Computed values

Dissolved Cu in MoP [P-6m2] (rich limits set by the pure elements or spontaneous vacancies, ignoring other compounds) was studied in r²SCAN (remark: this method missed its lab check), where its equilibrium activation energy for diffusion by the P vacancy mechanism, relative to its most stable site (Mo-rich limit) equals 3.73 eV and its activation energy for P-vacancy-mediated diffusion at equilibrium under P-rich conditions, referenced to the most stable site equals 6.82 eV.